Calculated properties

formula & space group & case & method & remark & E$_{vac}$ − E$_{F}$ [eV] \\
\hline
BaMgAg(100) surface & P4/nmm & thickness t = 7.0 Å & r2SCAN+SOC & - & 2.72 \\
Y$_{4}$Ag$_{2}$ZnAl(10-10) surface & R-3m & thickness t = 4.4 Å & DFT (r2SCAN) & - & 3.21 \\
ReOF$_{2}$ & - & point defect Va$_{F}^{0}$ (site 2 of 2) in a sheet, 32 atoms/cell & hybrid DFT (HSE06) & doubtful & 7.01 \\
Zr$_{5}$AlPb$_{2}$(101) surface & I4/mcm & thickness t = 12.3 Å & BEEF-vdW & - & 3.79 \\
PuRh$_{3}$(111) surface & Pm-3m & thickness t = 4.5 Å & DFT (LDA) & - & 4.27 \\
ordered Ta$_{0.5}$Nb$_{0.5}$Ge$_{2}$(110) surface & C2/m & thickness t = 9.4 Å & HSE12+SOC & - & 4.80 \\
LaYAl2 & P4/mmm & (110) surface, 20.6 Å film & DFT (r2SCAN) & - & 3.01 \\
CaIrSn & - & (100) film, about 11 Å thick (on the ordered crystal's own axes), with Sr for the outermost Ca & rMS-RPBEl & - & 2.81 \\